Simulation summary

Crystal & Symmetry & Theory & Remark & Result \\
\hline
CoSi2 & P4/mmm & rVV10 & - & lowest zone-centre optic mode frequency (negative when imaginary) 209.3 1/cm \\
Pb6S5Te & C2/m & AM05 & doubtful & orientationally averaged effective hole mass (harmonic average) 0.122 m_0 \\